Calculated properties

Crystal	Symmetry	System	Theory	Remark	Result
MoRu₄Al₃	#123	-	r2SCAN+D3(BJ)	-	electronic density of states near the Fermi level (within about 0.4 eV) 0.383 states/eV per atom
(112̄0)-oriented Ni₆In₂SnSb surface	#187	film 4.1 angstroms in thickness	PET-OMat-S (machine-learned potential)	-	specific surface energy 1.0 J/m2
(100)-oriented Ti₃InN surface	#12	film 17.7 angstroms in thickness	GGA-PBEsol	-	work function φ 4.0 eV
(101)-oriented Ta₂Ru₃Al surface	#123	film 11.8 angstroms in thickness	BEEF-vdW	doubtful: it includes the strain energy of another functional's geometry	specific surface energy 3.0 J/m2